Calculations on the acid dissociation [Sn(C3H3O4)(H2O)3]⁺(aq) ⇌ [Sn(C3H2O4)(H2O)2](aq) + H2O + H⁺(aq) (ligand, in any protonation state: malonate) with DLPNO-CCSD(T)/CBS//B3LYP-D4 plus ωB97M-V/SMD solvation with no outer waters and a literature proton hydration energy (remark: the same calculation in ωB97M-V/SMD missed its lab check; the method's mean absolute error on like measurements is 4.4 log units) yield a pK_a at 25 °C of -3.3.

With r²SCAN-D4/SMD//B3LYP-D4 with 12 explicit outer waters, we obtain for the acid dissociation [Pt(C2HO4)(H2O)3]⁺(aq) ⇌ [Pt(C2O4)(H2O)2](aq) + H2O + H⁺(aq) (ligand, in any protonation state: oxalate) (remark: the same calculation in ωB97M-V/SMD missed its lab check; the method's mean absolute error on like measurements is 2.6 log units) a pK_a at 25 °C of -5.2.

Calculations on [Au(C3H3O4)(H2O)] = [Au(C3H3O4)(OH)]⁻ + H⁺ in aqueous solution (ligand, in any protonation state: malonate) with ωB97M-V/SMD//B3LYP-D4 with 12 explicit outer waters plus a DLPNO-CCSD(T) correction found without them (remark: the same calculation in ωB97M-V/SMD missed its lab check; the method's mean absolute error on like measurements is 1.9 log units) yield a pK_a at 25 °C of 5.2.

Calculations on the aqueous equilibrium [Ba(C6H5O2)(H2O)8]⁺ ⇌ [Ba(C6H4O2)(H2O)6] + 2 H2O + H⁺ (ligand, in any protonation state: catecholate) with ωB97M-V/SMD//B3LYP-D4 with no outer waters and a literature proton hydration energy (remark: this method missed its lab check; the method's mean absolute error on like measurements is 4.1 log units) yield a pK_a at 25 °C of 10.3 and a standard reaction free energy ΔG° at 25 °C of 58.6 kJ mol⁻¹.

With DLPNO-CCSD(T)/CBS//B3LYP-D4 plus ωB97M-V/SMD solvation with no outer waters and a literature proton hydration energy, we obtain for the formation of [Sc(C3H2O4)(H2O)4]⁺(aq) from [Sc(C3H3O4)(H2O)5]²⁺(aq) with release of H⁺ and H2O into solution (ligand, in any protonation state: malonate) (remark: the same calculation in ωB97M-V/SMD missed its lab check; the method's mean absolute error on like measurements is 4.4 log units) a pK_a at 25 °C of -3.0.

Calculations on the aqueous equilibrium [Ag(SO4)(H2O)3]⁻ ⇌ [Ag(SO4)(OH)]²⁻ + 2 H2O + H⁺ (ligand, in any protonation state: sulfate) with DLPNO-CCSD(T)/CBS//B3LYP-D4 plus ωB97M-V/SMD solvation with no outer waters and a literature proton hydration energy (remark: the same calculation in ωB97M-V/SMD missed its lab check; the method's mean absolute error on like measurements is 4.4 log units; a structure keeps a stray imaginary mode) yield a pK_a at 25 °C of 10.6.

Calculations on the acid dissociation [Ru(C2HO4)(H2O)5]⁺(aq) ⇌ [Ru(C2O4)(H2O)4](aq) + H2O + H⁺(aq) (ligand, in any protonation state: oxalate) with PBE0-D3(BJ)/SMD//B3LYP-D4 with 12 explicit outer waters (remark: the same calculation in ωB97M-V/SMD missed its lab check; the method's mean absolute error on like measurements is 2.2 log units) yield a pK_a at 25 °C of 0.1.

Calculations on the reaction [Bi(C2HO4)(H2O)6]²⁺ ⇌ [Bi(C2O4)(H2O)6]⁺ + H⁺ in aqueous solution (ligand, in any protonation state: oxalate) with ωB97M-V/SMD//B3LYP-D4 with 12 explicit outer waters plus a DLPNO-CCSD(T) correction found without them (remark: the same calculation in ωB97M-V/SMD missed its lab check; the method's mean absolute error on like measurements is 1.9 log units) yield a pK_a at 25 °C of -4.4.